Computed values

DFT-r2SCAN gives a neutral O interstitial in Rb2CdZn2O4 [C2/m] (36-atom cell, from the pure elements) a formation enthalpy of 0.6 eV.
DFT-r2SCAN predicts that a neutral Ge monovacancy (V_Ge) (4-fold site) in Sr2Zn4AlGe3 [P-4m2] (30-atom host supercell, chemical potentials taken from the elemental phases) has a formation enthalpy of 1.2 eV.
optB88-vdW gives InAl5N4P2 [Cm] a density of states N(E) averaged over approximately E_F ± 0.4 eV of 0.043 states/eV per atom.
DFT-HSE06 gives neutral N at an interstitial site (N_i) in Sc8C3Se3O [R-3m] (30-atom host supercell, chemical potentials taken from the elemental phases) (remark: doubtful: it includes the strain energy of another functional's geometry) a formation enthalpy of -3.3 eV.
DFT-HSE06 gives a neutral Ni-on-Sc antisite (next to 12 Ni and 4 Sc) in Sc3Ni8In [R3m] (36-atom cell) (remark: doubtful: the average over energy may be far from the value at the Fermi level itself, and can even change the other way) a density of states N(E) averaged over approximately E_F ± 0.4 eV of 0.512 states/eV per atom.
rev-vdW-DF2 predicts that La2Pt3InSi4 [C222] has a density of states N(E) averaged over approximately E_F ± 0.4 eV of 0.305 states/eV per atom.
Experimentally, undoped Ba5Ta4O15 (hexagonal layered perovskite, P-3m1) has an optical gap of 3.97 eV (powder, 298 K, UV-vis diffuse reflectance). DFT-HSE06 gives a substitutional Hf impurity at the Ta site (Hf_Ta) (3-fold site) in hexagonal perovskite Ba5Ta4O15 (1-in-4 replacement) a theoretical largest gap near E_F of 3.647 eV, a theoretical energy separation between the highest filled and lowest empty states of 0.000 eV, a total magnetization of the cell of 1 Bohr magnetons and a largest atomic spin magnetic moment of 0.309 Bohr magnetons.
DFT-PBEsol gives the Zr2TiVN4 (11-20) surface [R3m] (7.7 Å slab) a WF of 3.1 eV.
mBEEF predicts that the (001) surface of Cu2Al [Cmcm] (10.6 Å film) (remark: doubtful: it includes the strain energy of another functional's geometry) has a surface formation energy of 1.2 J m-2.
HISS predicts that a neutral Ti-on-Nb antisite (site 2 of 3) in Zr2TiNb3N6 [P3m1] (48-atom cell) has a density of states N(E) averaged over approximately E_F ± 0.4 eV of 0.268 states/eV per atom.
DFT-r2SCAN gives CoNiCu2 [P3m1] (remark: doubtful: it includes the strain energy of another functional's geometry) an enthalpy of formation of 0.0 eV atom⁻¹.
HISS predicts that the Ti4AuZnC2 (11-20) surface [P-6m2] (6.1 Å slab) has a density of states N(E) averaged over approximately E_F ± 0.2 eV of 0.385 states/eV per atom.
TM predicts that the Cs2PtF6 (11-20) surface [P-3m1] (12.4 Å slab) has an ionization potential (IP) of 5.9 eV.
PET-OMAD-S (machine-learned potential) predicts that a neutral C monovacancy (V_C) (site 1 of 3) in Ti5Nb3C4 [Cm] (24-atom host supercell, chemical potentials taken from the elemental phases) has a formation enthalpy of 2.9 eV.
DFT-r2SCAN gives a neutral Ti monovacancy (V_Ti) (13-fold site) in Ti4CoPd [P4/mmm] (supercell size: 24 atoms) a mean radial shift ⟨Δr⟩ of the defect's first neighbours (negative if inward) of -0.025 Å and a max. displacement of host atoms of 0.224 Å.
DFT-HSE06 predicts that the Sr2CaGa2Ge2 (010) surface [Immm] (6.9 Å slab) has a WF of 3.4 eV.
DFT-r2SCAN predicts that a neutral native Sc interstitial (Sc_i) in Sc8RuCu2 [P-1] (33-atom host supercell, chemical potentials taken from the elemental phases) has a formation enthalpy of 2.8 eV.
r2SCAN+SOC gives a substitutional Ti impurity at the Si site (Ti_Si) (10-fold site) in Nb5Si3 [Fmmm] (1-in-12 replacement) a density of states N(E) averaged over approximately E_F ± 0.4 eV of 0.425 states/eV per atom.
DFT-HSE06 predicts that TaW3Mo4 [Immm] has a theoretical bandgap energy of 0.0 eV.
DFT-PBEsol gives the CuGeP2 (110) surface [I-42d] (5.6 Å slab) a density of states N(E) averaged over approximately E_F ± 0.2 eV of 0.644 states/eV per atom.
r2SCAN+SOC gives a neutral native N interstitial (N_i) in Hf2Zr3C2N3 [Cm] (30-atom host supercell, chemical potentials taken from the elemental phases) (remark: doubtful: it includes the strain energy of another functional's geometry) a formation enthalpy of 2.2 eV.
DFT-r2SCAN predicts that Ni4InSb [Cmcm] has a volume of 14 Å^3/atom.
DFT-r2SCAN predicts that YZr2Zn9 [R-3m] has a density of states N(E) averaged over approximately E_F ± 0.4 eV of 0.626 states/eV per atom.
r2SCAN+SOC predicts that the BaAg2AlSe4 (001) surface [I222] (12.0 Å slab) has a density of states N(E) averaged over approximately E_F ± 0.2 eV of 0.336 states/eV per atom.